{"compound": "titanium trialuminide (TiAl₃)", "space_group": "#194", "method": "PBE", "magnetic moment [μB/atom]": 0.00}
{"compound": "AgPbCuMn₂Te₄", "space_group": "#36", "method": "r2SCAN", "calculated least direct gap [eV]": 1.29}
{"compound": "LiRh", "space_group": "#187", "method": "PBE", "density [g/cm³]": 6.81, "energy above competing phases [meV/atom]": -92, "cohesive energy [eV/atom]": 3.85, "states at Fermi level [per eV per atom]": 0.82}
{"compound": "SrHgHf₂O₆", "space_group": "#155", "method": "HSE06", "calculated least direct gap [eV]": 3.23}
{"compound": "thallium hexafluoroantimonate (TlSbF₆)", "space_group": "#5", "method": "r2SCAN", "density [g/cm³]": 4.51, "energy above competing phases [meV/atom]": 29, "cohesive energy [eV/atom]": 3.68}
{"compound": "CsH₄F₅", "space_group": "#43", "method": "r2SCAN", "density [g/cm³]": 2.82, "energy above competing phases [meV/atom]": 13, "cohesive energy [eV/atom]": 3.43}
{"compound": "K₁₂Fe₂₄O₄₁", "space_group": "#164", "method": "r2SCAN+U", "density [g/cm³]": 4.21, "energy above competing phases [meV/atom]": 29}
{"compound": "LiBeSb", "space_group": "#186", "method": "r2SCAN", "bulk modulus [GPa]": 58}
{"compound": "MoIBr₂", "space_group": "#63", "method": "r2SCAN+U+rVV10", "magnetic moment [μB/atom]": 0.00}
{"compound": "CoTcI₆", "space_group": "#146", "method": "r2SCAN+U+rVV10", "density [g/cm³]": 5.52, "energy above competing phases [meV/atom]": -14}
{"compound": "As₂P₂Te", "space_group": "#19", "system": "no spin", "method": "r2SCAN", "density [g/cm³]": 3.92, "cohesive energy [eV/atom]": 2.86}
{"compound": "Sr2CrWO6", "space_group": "C2/m", "method": "r2SCAN+U", "largest atomic moment [μB]": 2.34, "magnetisation [T]": 0.00, "lead of parallel spins over the best other order [meV per magnetic atom]": -18}
{"compound": "NaYSe₂", "space_group": "#166", "method": "HSE06", "volume [Å³/atom]": 25.6}
{"compound": "Lu₂GaAlO₆", "space_group": "#14", "method": "HSE06", "volume [Å³/atom]": 10.3}
{"compound": "CsKCa₂F₆", "space_group": "#123", "method": "r2SCAN0", "volume [Å³/atom]": 17.6}
{"compound": "orthorhombic cesium tin bromide", "method": "r2SCAN", "magnetic moment [μB/atom]": 0.00}